Computed values

TiAu5 (space group Cmmm)
functional: r2SCAN
remark: without LO-TO splitting
highest optical phonon frequency at Γ: 203 1/cm

trigonal ZrHf₃Se₅Te₃ (space group No. 156)
functional: rVV10
remark: without LO-TO splitting
highest optical phonon frequency at Γ: 232 1/cm

rhombohedral BiAlCd₂O₆ (space group No. 146)
functional: r2SCAN
remark: without LO-TO splitting
highest optical phonon frequency at Γ: 619 1/cm

hexagonal Be₃As₂ (space group No. 194)
functional: PBEsol
remark: without LO-TO splitting
highest optical phonon frequency at Γ: 648 1/cm

rhombohedral SnNiF₆ (space group No. 148), at 2.5 GPa
functional: MACE-MPA-0 (machine-learned potential)
remark: without LO-TO splitting
highest optical phonon frequency at Γ: 602 1/cm

cubic Mg₃GeO (space group No. 221)
functional: PBEsol
remark: without LO-TO splitting
highest optical phonon frequency at Γ: 420 1/cm

monoclinic Ta₆O (space group No. 12), at 5 GPa
functional: PBEsol
remark: without LO-TO splitting
highest optical phonon frequency at Γ: 673 1/cm

monoclinic Cd₂Sn₂As₂BiSb (space group No. 5), +1.2% uniaxial strain along [100]
functional: SevenNet-l3i5+D3(BJ) (machine-learned potential)
remark: without LO-TO splitting
highest optical phonon frequency at Γ: 196 1/cm

rhombohedral ZnCd₂BeS₄ (space group No. 160), +1.2% uniaxial strain along [11-20]
functional: PBEsol
remark: without LO-TO splitting
highest optical phonon frequency at Γ: 602 1/cm

Hf3NbC2N2 (space group Cmmm)
functional: PBEsol
remark: without LO-TO splitting
highest optical phonon frequency at Γ: 686 1/cm

orthorhombic Pt₂SrBaGe₆ (space group No. 38)
functional: r2SCAN
remark: without LO-TO splitting
highest optical phonon frequency at Γ: 232 1/cm

tetragonal Ga₂NiPtCa (space group No. 119)
functional: HSEsol
remark: without LO-TO splitting
highest optical phonon frequency at Γ: 248 1/cm

trigonal Ca₂BaBr₆ (space group No. 162), +2.4% uniaxial strain along [0001], other dimensions held
functional: HSE06
remark: without LO-TO splitting
highest optical phonon frequency at Γ: 202 1/cm

orthorhombic La₂B₃C (space group No. 44)
functional: PET-OMAD-S (machine-learned potential)
remark: without LO-TO splitting
highest optical phonon frequency at Γ: 751 1/cm

Pb4Sb2O (space group I4/mmm)
functional: MACE-MPA-0 (machine-learned potential)
remark: without LO-TO splitting
highest optical phonon frequency at Γ: 132 1/cm

SmIr2Ge2 (space group I4/mmm)
functional: MACE-MPA-0 (machine-learned potential)
remark: without LO-TO splitting
highest optical phonon frequency at Γ: 249 1/cm

cubic Pt₃W (space group No. 221)
functional: HSE06
remark: without LO-TO splitting
highest optical phonon frequency at Γ: 165 1/cm

CdIr2Sn2 (space group P-3m1), +3% biaxial strain in the (0001) plane
functional: HISS
remark: without LO-TO splitting
highest optical phonon frequency at Γ: 218 1/cm

tetragonal PdNiCaSi₂ (space group No. 119)
functional: PET-OMat-S (machine-learned potential)
remark: without LO-TO splitting
highest optical phonon frequency at Γ: 367 1/cm

NaAlSe2 (space group C2/c), -0.8% biaxial strain in the (001) plane
functional: PBEsol
remark: without LO-TO splitting
highest optical phonon frequency at Γ: 409 1/cm

NiAs-type ScTe (space group No. 194), +2% uniaxial strain along [1-100]
functional: HSE06
remark: without LO-TO splitting
highest optical phonon frequency at Γ: 209 1/cm

antifluorite K₂Te, +4.5% uniaxial strain along [001]
functional: PBEsol
remark: without LO-TO splitting
highest optical phonon frequency at Γ: 111 1/cm

CdHg2Zn3S6 (space group P3m1)
functional: PBEsol
remark: without LO-TO splitting
highest optical phonon frequency at Γ: 336 1/cm

tetragonal CuMoTi₂ (space group No. 123)
functional: SevenNet-0 (machine-learned potential)
remark: without LO-TO splitting
highest optical phonon frequency at Γ: 214 1/cm